DFT results

Calculations on AgCdLiSe$_3$SiTe in P1, no. 1 with optB86b-vdW yield an average electron effective mass of 0.15 mₑ.
With r2SCAN+SOC, we obtain for CaLa2Ir in R3m (at 6 GPa) a volume per atom of 31.1 Å³/atom.
With DFT-r2SCAN, we obtain for Ba4Pt4ZnCd3 in Imm2 a formation enthalpy of -0.68 eV atom⁻¹.
With DFT-r2SCAN, we obtain for CaMg$_2$P$_2$ in P$\bar{3}$m1, no. 164 (-1.2% strain applied along the [0001] axis) a theoretical E$_g$ of 1.69 eV.
With DFT-HSE06, we obtain for AlNb2B6 in P6/mmm a formation enthalpy of -0.53 eV atom⁻¹.
With rVV10, we obtain for Ga$_2$MgS$_2$Te$_2$ in C2, no. 5 (remark: doubtful: it includes the strain energy of another functional's geometry) a formation enthalpy of -0.71 eV atom⁻¹.
With r2SCAN+D3(BJ), we obtain for STe$_2$Zn$_3$ in Cmc2$_1$, no. 36 a theoretical E$_g$^dir of 2.061 eV.
With PET-OMAD-S (machine-learned potential), we obtain for AlGeZr$_4$ in I422, no. 97 a C44 of 68.48 GPa, a Poisson's ratio (Voigt–Reuss–Hill average) of 0.274, a polycrystalline longitudinal sound velocity of 5.057 km s⁻¹, a shear sound speed (polycrystalline) of 2.821 km s⁻¹ and a Θ$_D$ (elastic) of 345.6 K.
Calculations on Na2PtSe2 in Cmc21 with GW (G0W0@r2SCAN) yield a theoretical E$_g$^dir of 2.596 eV.
Calculations on GaLaSe$_2$ in P2$_1$/m, no. 11 with DFT-PBEsol yield a shear sound speed (polycrystalline) of 2.452 km s⁻¹ and a Θ$_D$ (elastic) of 281.0 K.
Calculations on CsCuAlF6 in C2 (on the lattice of CsAgAlF6) with DFT-r2SCAN yield a net magnetic moment μ of 0.11 μB per atom.
Calculations on CS$_2$ in Cmce, no. 64 (under 3 GPa) with DFT (LDA) yield a theoretical E$_g$ of 1.39 eV.